Calculated properties

| formula | symmetry | system | functional | remark | result |
|---|---|---|---|---|---|
| tetragonal Sr3In2O5Se | P4/mmm | - | SevenNet-0 (machine-learned potential) | - | second-order elastic constant C44 6.97 GPa; Poisson's ratio νH in the Hill approximation 0.401; polycrystalline longitudinal sound velocity 4.088 km/s; isotropic aggregate VS 1.665 km/s; Debye temperature from elastic constants 213.8 K |
| monoclinic CuHg2GaTe3S | Cm | +3.6% biaxial strain in the (001) plane | DFT-PBEsol | without LO-TO splitting | highest-frequency Γ mode without LO–TO splitting 274 cm^-1 |